Computed values

| crystal | space group | theory | result |
|---|---|---|---|
| SnRh₅Ge | P4/mmm, no. 123 | r2SCAN | resistivity–mean free path product along the worst axis 10.8 ×10⁻¹⁶ Ω m² |
| Y2MgRh4Sn3 | P-4m2 | r2SCAN | E_form -0.71 eV/atom |
| SnPt₂Gd | P6₃/mmc, no. 194 | r2SCAN | imaginary part of the interband dielectric function at 0.5 eV 37; imaginary part of the interband dielectric function at 0.75 eV 27; imaginary part of the interband dielectric function at 1 eV 36; imaginary part of the interband dielectric function at 1.25 eV 21; imaginary part of the interband dielectric function at 1.5 eV 15; imaginary part of the interband dielectric function at 2 eV 9.5 |
| Ca2Rh3Ir2B4 | Fmmm | r2SCAN | C44 88.6 GPa; C55 87.2 GPa; C66 77.9 GPa |
| Ga₄ZrSc₂ | Immm, no. 71 | r2SCAN | C44 65.5 GPa; C55 54.8 GPa; C66 91.4 GPa |
| Cs2KTe3 | Cmcm | r2SCAN+rVV10 | C_abs/V of a small sphere in water (400–700 nm) 17 μm²/μm³; C_abs/V of a small sphere in water (700–1350 nm) 0.72 μm²/μm³ |
| ZrMgSb₂ | Imm2, no. 44 | r2SCAN+rVV10 | mean atomic volume 25.7 Å^3/atom |
| Zn₂Pt₃Hf | P3̄m1, no. 164 | r2SCAN | perceptual lightness L* 76; colour parameter a* 6; CIELAB b* 14; C*ab 15 |
| Fe2C | Pnnm | r2SCAN | iron 3d density of states at the Fermi energy per eV per iron atom 0.71; carbon 2p density of states at the Fermi energy per eV per carbon atom 0.084 |
| CeYbAl2O6 | Imm2 | r2SCAN+U | resistivity–mean free path product along the worst axis 442 ×10⁻¹⁶ Ω m² |
| BaGeS₂O₈ | R3̄m, no. 166 | r2SCAN | S–O nearest-neighbor distance 1.46 Å; Ge–O nearest-neighbor distance 2.39 Å; Ba–O nearest-neighbor distance 2.82 Å |
| GaPd₃Mg₃ | R3̄m, no. 166 | r2SCAN | free-carrier plasma energy without interband screening 5.68 eV; lowest bare plasma energy over all polarisations 5.58 eV; energy of the lowest plasmon mode 12.47 eV; quasi-static Q_LSPR (−ε1/ε2) at 633 nm 1.8; solar absorptance at zero transmittance 26 %; luminous transmittance of a 10 nm thick film 47 % |
| BiNa₂Rb | Pmmn, no. 59 | r2SCAN+rVV10 | E_form -0.49 eV/atom |
| C₁₁H₇NO₂ | P1̄, no. 2 | r2SCAN+rVV10 | hole effective mass along a direction 8° from [101̄] 3.1 m_e; hole effective mass along a direction 19° from [101] 3.9 m_e |
| La2NiPt3P4 | P-4m2 | r2SCAN | imaginary part of the interband dielectric function at 3 eV 12; imaginary part of the interband dielectric function at 5 eV 9.9 |
| Hf₃C₂ | Fddd, no. 70 | r2SCAN | theoretical band gap in the presence of spin-orbit coupling 0.00 eV |